DFT results

compound & space group & system & theory & remark & result \\
\hline
gas-phase reaction [GaMe2(OEt)]2 → 2 GaMe2(OEt) & - & - & a collision-limit estimate on CCSD(T)//PBE0-D3(BJ) & not checked against measurements & upper-bound log10 k(p→∞) at 200 °C, with k in s⁻¹ -1.1; upper-bound log10 k(p→∞) at 300 °C, with k in s⁻¹ 2.6; upper-bound log10 k(p→∞) at 400 °C, with k in s⁻¹ 5.2 \\
amorphous Si$_{3}$N$_{4}$ with surface densities of 4.3 NH$_{2}$ and 4.3 NH per nm² & - & reaction [C2H3O2]* + Hf(MeCp)2Me(OMe) → Me* + [C2H3O2]Hf(MeCp)2(OMe) (Hf(MeCp)2Me(OMe) = methoxo(methyl)bis(methylcyclopentadienyl)hafnium) at a full inhibitor layer of acetic acid (bound by AcOH + NH2* → C2H3O2* + NH3; 4.3 per nm²), less one molecule per cell,, simulation cell cross-section 1.16 nm² & optB88-vdW//r²SCAN+rVV10 & not checked against measurements; an unconfirmed saddle; its edge-sharing tetrahedra may be unusually reactive; one patch of a glass that a learned potential made; the slab has a lower form & transition-state energy referenced to the reactants at infinite separation 0.97 eV; activation barrier from the adsorbed state 2.31 eV \\
monoclinic hafnium dioxide & P2$_{1}$/c & interstitial Ta (Ta$_{\mathrm{i}}$), charge 0, spin 1/2, about C1 symmetry, nucleus: O with 4 Hf at 2.11 to 2.26 Å, 3.29 Å from the atom with the most spin & PBEsol on HSE06 geometries & - & ¹⁷O isotropic hyperfine coupling constant -14.5 MHz; anisotropic part b of the ¹⁷O hyperfine interaction (A∥ = a$_{iso}$ + 2b) -3.48 MHz; C$_{Q}$(¹⁷O) -0.96 MHz; Voronoi spin population of the atom 0.048 electrons \\
Co-doped m-Hf$_{0.5}$Zr$_{0.5}$O$_{2}$ (P21/c), 6.25 cat% Co, with 3.12% compensating O vacancies & - & cell and ions relaxed to zero stress, single Hf$_{15}$Zr$_{15}$Co$_{2}$O$_{62}$ SQS cell & PBEsol & not checked against measurements & pseudocubic lattice parameter, shortest axis 5.121 angstrom; b$_{pc}$ (a$_{pc}$ ≤ b$_{pc}$ ≤ c$_{pc}$) 5.169 angstrom; longest pseudocubic lattice parameter 5.286 angstrom \\
silanol-terminated (101) alpha-cristobalite SiO$_{2}$ with 4.9 Q³ Si-OH sites per nm² & - & ordered monolayer of the silanetriol C10H7F17O3Si (O-H* + R-Si(OH)3 → O-Si(OH)2R* + H2O, R = 1H,1H,2H,2H-perfluorodecyl), packing density 2.45 molecules/nm², 1 per supercell & rev-vdW-DF2 & not checked against measurements; the silanes aren't cross-linked & ΔE$_{rxn}$ per molecule (vs uncoated surface + gas, negative if favourable) -1.31 eV; monolayer formation energy per unit area from the uncoated surface and the gas (negative if favourable) -3.2 eV/nm² \\
the reaction WO(C2H4)F3* → WOF3* + C2H4* on W(110) & - & - & rev-vdW-DF2 & - & length of the breaking W-C bond in the transition state 3.25 angstrom; rigid-slab imaginary frequency at the first-order saddle point, given as a positive number 288 cm⁻¹; transition-state net Bader charge of the adsorbate -2.06 e; ZPE difference between transition state and initial state -0.05 eV \\
gaseous dicobalt octacarbonyl (Co2(CO)8) & - & Co atom (bonded to 5 C and Co; one of 2 alike), free molecule & HSE06 ΔSCF on r²SCAN+rVV10 geometries & its calibration, in a metal, may not carry over; less sure for a transition metal in a compound & E$_{B}$(Co 2p3/2) (E$_{vac}$ = 0, calibrated to one experimental line) 787.07 eV \\
Al-doped Si$_{3}$Ge (P-4m2, 1.56% of Ge sites substituted, 1.9×10²⁰ cm⁻³) & - & non-SOC calculation, ordered alloy host at its undoped r2SCAN lattice constants, periodic neutral impurity array & TASK on r²SCAN geometries & not checked against measurements & Fermi level position below the valence band maximum of the undoped host at the same hole concentration with a jellium background 0.138 eV \\
a-InGaO (In:Ga = 3:1) & - & O atom (bonded to 1 In and 2 Ga at 1.85 to 2.19 Å), defect-free quenched configuration #4 & HSE06 on r²SCAN geometries & such values missed their lab check; a learned potential made the glass & oxygen-17 quadrupolar coupling C_Q -5.00 MHz \\
reaction Mo((CH3)3CN)2(N(CH3)2)2* → Mo((CH3)3CN)(N(CH3)2)2* + (CH3)3CN* on Mo(110) precovered with 4.6 O per nm² & - & cell cross-section 1.75 nm^2 & r²SCAN+rVV10//rev-vdW-DF2 & the same calculation in rev-vdW-DF2 missed its lab check on clean surfaces' barriers & E$_{TS}$ − E$_{IS}$, with the adsorbed reactant as initial state 0.46 eV; transition-state energy referenced to the vapour-phase reactant -4.25 eV; change in transition-state energy from the clean surface, with both energies relative to the gas 0.56 eV \\
hexagonal Ru (ruthenium metal) & P6$_{3}$/mmc & isolated 1.71 nm thick (0001) slab, 8 atomic planes, ordered array of 7.9 H adatoms per nm² on the upper surface, at 300 K, current flow in the [1$\bar{1}$00] direction & PBEsol on rescaled r²SCAN geometries & not checked against measurements & width-normalised Sharvin conductance G$_{Sh}$/W 31.7 G₀/nm; ballistic conductance normalised to cross-sectional area 1.45 ×10¹⁵ S/m²; per-area ballistic conductance ratio (G/A)/(G/A)_bulk 1.02; σ/σ$_{bulk}$ (same constant τ) 0.823; fraction of the adsorbate-free film's ballistic conductance along the same lattice direction 0.950 \\
inward diffusion of N at the Al-terminated RuAl(100) surface & - & the most weakly bound atom of an adsorbed layer of 5.6 N atoms/nm² (4 per cell), with the others left on the surface, from its most stable site on the surface to that up to 2.15 Å deep & rev-vdW-DF2 & not checked against measurements; the saddle leads to a state with another adatom moved & ν$_{0}$(300 °C) 6.6e+12 s⁻¹ \\
B segregated at the Σ9 (114)[1$\bar{1}$0] symmetric tilt grain boundary in fcc Rh & - & ground-state solute position, one solute per 1.23 nm² of boundary & r²SCAN & - & solute-to-nearest-Rh distance for the B solute 2.03 angstrom; q$_{Bader}$ of the B solute 0.25 e; Voronoi volume V$_{V}$ of solute B 8.9 Å^3 \\
reaction TaHCl$_{3}$(g) → TaCl$_{3}$(g) + H(g) & - & - & ωB97M-V//ωB97X-D3(BJ) & not checked against measurements; a ground state's spin is unsure; spin-contaminated & D_0 2.79 eV \\
wurtzite AlN & P63mc & Sb on Al's site, neutral, 1e20 defects/cm³, averaged over directions & PBEsol (partly with r²SCAN force constants) + T-matrix and Boltzmann transport & the same calculation in r2SCAN missed its lab check & phonon thermal conductivity at 200 K 114 W m⁻¹ K⁻¹; phonon thermal conductivity at 400 K 78.1 W m⁻¹ K⁻¹; phonon thermal conductivity at 600 K 59.6 W m⁻¹ K⁻¹ \\
decomposition of chemisorbed or physisorbed TiNCl3 to surface-bound TiNCl2 and Cl on N/Ti-terminated TiN(100) & - & - & rev-vdW-DF2 & this method missed its lab check & E$_{TS}$ − E$_{IS}$, with the adsorbed reactant as initial state 0.66 eV \\
monoclinic (P21/c) Hf$_{0.5}$Zr$_{0.5}$O$_{2}$ where La and Sc occupy 3.12% and 3.12% of the cation sites and compensating vacancies occupy 1.56% of the O sites & - & cell and ions relaxed to zero stress, single Hf$_{15}$Zr$_{15}$LaScO$_{63}$ SQS cell & HSE06 & not checked against measurements & direction-averaged optical permittivity 4.36 \\
a-InZnO (In:Zn = 1:3) & - & O atom (bonded to 4 Zn; 3.64 Å from the defect) at interstitial H (charge -1; as a hydroxyl; nearest metals Zn at 2.2 Å, Zn at 2.4 Å, Zn at 2.4 Å, In at 2.6 Å and Zn at 2.7 Å) & r²SCAN & not checked against measurements; a learned potential made the glass; it may ionize in a larger cell; metals trap two of the electrons, and in HSE06 such forms are almost never as stable as charge +1; includes a lasting rearrangement of the glass; without the cell's charged background, about 0.2 eV higher per unit of positive charge; with the core hole its sign may differ & ΔE$_{B}$(O 1s, initial state) with respect to the pristine-film O average 0.20 eV; initial-state oxygen 1s core-electron binding energy minus that of the same atom without the defect -0.20 eV \\
hexagonal Pt$_{3}$Zr$_{5}$ & P6$_{3}$/mcm & cell and coordinates from the r²SCAN meta-GGA & r²SCAN+SOC + Boltzmann transport with a constant mean free path & not checked against measurements & three-axis-averaged transverse orbital Δρ/ρ(0) at Bℓ = 100 T nm (ℓ the mean free path) 2.8 %; three-axis-averaged transverse orbital Δρ/ρ(0) at Bℓ = 1000 T nm (ℓ the mean free path) 72 %; three-axis-averaged longitudinal orbital magnetoresistance at Bλ = 100 T·nm 1.2 %; three-axis-averaged longitudinal orbital magnetoresistance at Bλ = 1000 T·nm 17 % \\
V_O defect in the interface region of HfSiO$_{4}$ on Si(001) & - & 0.4 Å into the amorphous HfSiO4 from interface 1, the upper (001) face of Si against HfSiO4, total charge +1, reaction: H in the O vacancy → the vacancy + H on a nearby anion & HISS + transition-state theory with a kT/h prefactor & one path at one site in one model; the products have a lower arrangement; not checked against measurements & zero-point-corrected log10 of the reverse reaction rate in s⁻¹ at 125 °C 8.9; zero-point-corrected log10 of the reverse reaction rate in s⁻¹ at 400 °C 10.7 \\
bond-breaking step that turns adsorbed AlBrCl$_{2}$ into adsorbed AlBrCl plus chlorine adatom on Al/Sc-terminated Al$_{3}$Sc(111) & - & - & rev-vdW-DF2 & - & length of the breaking Al-Cl bond in the transition state 2.81 angstrom; rigid-slab imaginary frequency at the first-order saddle point, given as a positive number 38 cm⁻¹; transition-state net Bader charge of the adsorbate -1.25 e; ZPE difference between transition state and initial state -0.01 eV \\
the gas-phase ion-pair formation e⁻ + W(CO)5(OH2) → W(CO)4(OH2)⁻ + CO⁺ + e⁻ & - & - & ωB97M-V//ωB97X-D3(BJ) & not checked against measurements & thermochemical reaction threshold ΔE(0 K) 14.59 eV \\
non-crystalline In–Ga–Zn oxide with [In]:[Ga]:[Zn] = 4:1:1 & - & In atom (bonded to 6 O; 3.42 Å from the defect) at an O vacancy (charge +2; the missing O was bonded to 2 In and 2 Zn; nearest metals In at 2.0 Å, Zn at 2.4 Å, In at 2.7 Å, Zn at 2.8 Å and In at 3.4 Å) & HSE06 on r²SCAN geometries & such values missed their lab check, which had only other elements; a learned potential made the glass; includes a lasting rearrangement of the glass & C_Q(¹¹⁵In) 220 MHz \\
low-density a-InGaZnO$_{4}$ (ρ = 5.53 g/cm³) & - & Zn atom (bonded to 3 O; 3.16 Å from the defect) at an O vacancy holding one H (charge +1; as H on metal; the missing O was bonded to 1 Ga and 3 Zn; nearest metals Ga at 1.9 Å, Zn at 2.1 Å, Zn at 2.7 Å, Zn at 3.3 Å and Zn at 3.4 Å) & r²SCAN & not checked against measurements; a learned potential made the glass; without the cell's charged background, about 0.2 eV higher per unit of positive charge; with the core hole its sign may differ & ΔE$_{B}$(Zn 1s, initial state) with respect to the pristine-film Zn average 1.06 eV; initial-state zinc 1s core-electron binding energy minus that of the same atom without the defect -0.04 eV \\
perovskite SrTiO3 with 1 Ga for Ti and 1 F for O in 4 formula units & - & lowest arrangement found, stress-free, space group Pm, pseudocubic axes a ≤ b ≤ c & LDA & the same calculation in PBEsol on the r2SCAN+rVV10 structure missed its lab check & high-frequency dielectric constant along a 5.47; ε^∞_bb 5.43; ε$_{∞}$ along c 5.12 \\
N$_{2}$⁺ formation from gaseous N$_{2}$H⁺ by neutral loss of H & - & parent molecule: diazenyl radical & ωB97M-V//ωB97X-D3(BJ) & not checked against measurements; unsure, as CCSD(T) disagrees & energy of dissociation at 0 K 7.39 eV \\
the gas-phase dissociative ionization e⁻ + CoCl2(PH3) → CoCl2 + PH3⁺ + 2 e⁻ & - & - & r²SCAN-D4//ωB97X-D3(BJ) & not checked against measurements & thermochemical reaction threshold ΔE(0 K) 10.46 eV \\
wurtzite GaN with Y on 4.17% of the cation sites & - & stress-free, one quasi-random Ga46Y2N48 cell, uniform polarization reversal through the layered hexagonal structure & r²SCAN+rVV10 & this method missed its lab check; real films switch at far lower fields & theoretical intrinsic coercivity from the steepest slope of the polarization-reversal path, forward 38.8 MV/cm; backward-switching intrinsic E$_{c}$, from the steepest gradient of the energy–polarization path 38.6 MV/cm \\
the gas-phase reaction Al(CF3)Cl2 → Al(CF3)Cl + Cl & - & - & a collision-limit estimate on PBE0-D3(BJ) & not checked against measurements & upper-bound log10 k(p→∞) at 200 °C, with k in s⁻¹ -35.3; upper-bound log10 k(p→∞) at 300 °C, with k in s⁻¹ -26.2; upper-bound log10 k(p→∞) at 400 °C, with k in s⁻¹ -19.8 \\
mixed H/F-terminated Si(111), made from the one-H-per-top-Si-atom surface by replacing 5.2 H per nm² with F & - & reaction H(surface) + 1/2 F2(g) → F(surface) + 1/2 H2(g), 1.15 nm^2 surface supercell & r²SCAN+rVV10 & this method missed its lab check on metals & coverage-averaged reaction energy, 0 → this coverage -3.81 eV \\
bare Pt(111) & - & MoCl5 adsorbed on a full inhibitor layer of acetic acid (bound by AcOH → C2H3O2* + ½ H2; 7.2 per nm²), less one molecule per cell,, 1.67 nm² cell & optB88-vdW//r²SCAN+rVV10 & not checked against measurements; the adsorbed precursor is ionized, so this holds only at about one per cell & adsorption energy for molecular (undissociated) adsorption, negative if favourable -1.46 eV \\
Pca2₁ ZrO$_{2}$ with 9.38% Ti on the cation sites & - & cell and ions relaxed to zero stress, single Zr$_{29}$Ti$_{3}$O$_{64}$ SQS cell & PBEsol & not checked against measurements & direction-averaged optical permittivity 5.68 \\